Computed values

HSE06 hybrid DFT gives GaHfP₂F (space group P6̄m2) a calculated Eg^dir of 0.433 eV.